Computed values

At the ωB97M-V/SMD//B3LYP-D4 level, the second transition state in the aqueous cleavage of the Si-H bond of Si(OSiH3)3-H (a cluster model of silicon's native oxide) by HO2⁻ (keeping its O-O bond) (3 further explicit waters, etchant at 1 mol/L, associative path; at this point: Si-H breaks and H transfer) shows a WBI of the Si–H bond to the leaving group of 0.24, an intrinsic atomic orbital (IAO) charge on the Si center of 1.79 e and a q_IAO(leaving H) of -0.27 e.
At the harmonic transition-state theory on rev-vdW-DF2 level, the surface reaction CH3CH2CH3_ads → CH3CH2CH2_ads + H_ads on HfN(100), Hf/N termination (remark: this method missed its lab check on barriers; the program warned about an electronic state) shows a log10 of the forward rate constant in s⁻¹ at 200 °C of 0.1, a log10 of the forward rate constant in s⁻¹ at 300 °C of 2.1, a log10 of the forward rate constant in s⁻¹ at 400 °C of 3.6, a log10 k_b (s⁻¹ per site, unit coverages) at 300 °C of 0.5 and a log10 γ at 300 °C, γ = reaction probability per gas-surface collision of -10.2.
According to PBE0-D3(BJ)//ωB97X-D3(BJ), the reaction SnOBr2(g) + e⁻ → SnOBr⁻(g) + Br(g) (remark: not checked against measurements) has a thermochemical onset at 0 K of -0.83 eV.
According to r2SCAN on r2SCAN+rVV10 geometries, a C atom (bonded to 2 H and 2 C; 4.2 Å above the adsorbate-free surface's top heavy atom) of intact adsorbed HexSH on bare Mo(110) slab (coverage 0.89 per nm²) (remark: at best metastable, as a reacted form is lower) has a ground-state Bader charge of C of 0.07 e.
According to r²SCAN, an O atom (neighbours Ga at 1.84 Å (which has 4 O), In at 2.13 Å (6 O), In at 2.27 Å (6 O); 3.88 Å from the defect) at an O vacancy holding one H (charge +1; as H on metal; the missing O was bonded to 1 In, 1 Ga and 1 Zn; nearest metals Ga at 1.8 Å, Zn at 2.0 Å, In at 2.5 Å, Zn at 3.3 Å and In at 3.8 Å) in amorphous InGaZnO_x (In/Ga/Zn molar ratio 5/1/6) (remark: such values missed their lab check; a learned potential made the glass) has a ¹⁷O quadrupole coupling C_Q (eQV_zz/h) of 4.56 MHz and an asymmetry parameter η of the electric field gradient tensor of 0.54.
At the r2SCAN+rVV10//rev-vdW-DF2 level, CHNH on the Ni/Si-terminated NiSi(010) surface (b < a < c setting) (remark: the same calculation in rev-vdW-DF2 missed its lab check) shows a formation energy referenced to gas-phase CH4, NH3 and H2 of 0.71 eV.
At the transition-state theory on HSE06-D3(BJ)//r2SCAN+rVV10 level, H2 adsorbed on SiOCH-like methylated a-SiO2 (2.8 Si-CH3/nm², 1.4 OH/nm²) after MoF6 has reacted with surface O-H to give surface O-MoF5 and release HF (1.45 nm² cell) (remark: not checked against measurements; one patch of a glass that a learned potential made; the slab may have a lower form) shows a molecular desorption activation energy from the local Arrhenius slope at 250 °C of 0.03 eV, a log10 of the molecular desorption rate constant in s⁻¹ at 150 °C of 12.0, a log10 of the molecular desorption rate constant in s⁻¹ at 250 °C of 12.1, a log10 of the molecular desorption rate constant in s⁻¹ at 350 °C of 12.1 and a log10 of the molecular desorption rate constant in s⁻¹ at 450 °C of 12.1.
According to HSE06 (relaxed in HSE06), amorphous gallium zinc oxide (2:1 Ga:Zn) with one O replaced by N (at an O site originally bonded to Ga at 1.86 Å, Ga at 1.92 Å, Ga at 2.02 Å) (remark: a learned potential made the glass; not checked against measurements, and a related check on crystals missed; one site in one model) has a (0/-) level's depth below the conduction band minimum of 1.47 eV and a (0/-) level relative to the valence band maximum of 1.32 eV.
According to HSE, interstitial H in amorphous In-Ga-Zn oxide (In:Ga:Zn = 1:1:2) (162-atom sample no. 3) (remark: a learned potential made the glass; the activation energy is too high, to judge by measurements) has an effective long-range hopping barrier with the deepest site as energy zero, charge +1 of 1.04 eV.
At the RPBE on rescaled PBEsol geometries level, a free-standing 1.31 nm diameter [110] nanowire of AlCo (Pm-3m) (48 atoms per repeat, as Al24Co24) shows a N(E_F) of 0.506 states/(eV atom).
At the PBEsol on HSE06 geometries level, the Si self-interstitial in c-Si (charge +1, spin 1/2, about C3v symmetry, nucleus: Si with 6 Si at 2.41 to 2.53 Å, part of the defect and with the most spin) (remark: this charge is never the stable one; the isotropic part lacks core polarization) shows an isotropic hyperfine constant a(²⁹Si) of -55.5 MHz and an anisotropic ²⁹Si hyperfine constant b (A∥ = a + 2b) of -19.7 MHz.
At the r²SCAN level, HfO2 (P2_1/c) (baddeleyite structure, axes a < b < c, β = 100°, in hydrostatic tension) (remark: not checked against measurements; the functionals may not fail in the same way; the crystal gives way abruptly) shows a theoretical isotropic tensile strength σ_th (first peak in true stress) of 14.6 GPa and an average linear strain (engineering) at peak stress of 3 %.
At the PBEsol (partly with r2SCAN force constants) + T-matrix and Boltzmann transport level, S on C's site in 4H-SiC (P63mc) (4H polytype, hexagonal (h) C site, neutral, 1e20 defects/cm³, 300 K, relaxation-time approximation) (remark: the same calculation in r2SCAN missed its lab check; from a small supercell, whose images affect the defect strongly) shows a phonon frequency at 50% cumulative lattice thermal conductivity of 3.2 THz and a phonon MFP at 50% thermal conductivity accumulation of 1400 nm.
According to rev-vdW-DF2, Mo(NH2)Cl* → Mo(NH2)* + Cl* on the Mo/N-terminated β-Mo2N(001) surface (remark: this method missed its lab check; the program warned about an electronic state) has an E_TS − E_IS, with the adsorbed reactant as initial state of 0.73 eV.
According to GGA-PBEsol, the band of the umbrella of GeH3 bonded to Si (one mode per cell) at the reacting site after the step GeH4(g) → GeH3* + H* (at the two atoms of one dimer (bare Si and bare Si)) on clean Si0.25Ge0.75(001)-2×1 (2.5 nm² cell) (remark: not checked against measurements; the product may have lower forms) has an integrated IR absorption intensity per cell, polarised along the surface normal of 86 km/mol.
According to ωB97M-V/SMD//B3LYP-D4, the aqueous oxidation of the Ge-Si bond of Ge(OSiH3)2(SiH3)-SiH3 (a cluster model of SiGe under its native oxide) by HO2⁻ (3 further explicit waters, etchant at 1 mol/L, multistep oxidation) (remark: this method missed its lab check; the change with temperature is unreliable; ωB97M-V's barriers for Ge and SiGe are far above those from measured etch rates) has a Δ‡G at 80 °C (greatest increase from the reactants or any preceding local minimum) of 38.4 kJ/mol and a log10 of the reaction rate per bond in 1/s from the Eyring equation at 80 °C with 1 M etchant of 7.2.